{"compound": "tetragonal MgZrZn", "space_group": "No. 129", "method": "HSE12s", "theoretical E_g [eV]": 0.00}
{"compound": "hexagonal TiMoS2Te2", "space_group": "No. 187", "method": "SCAN", "density of states N(E) averaged over approximately E_F ± 0.2 eV [states/eV per atom]": 0.698, "spin polarization near the Fermi level [%]": 31.44, "maximum spin magnetic moment on a single atom [Bohr magnetons]": 0.148}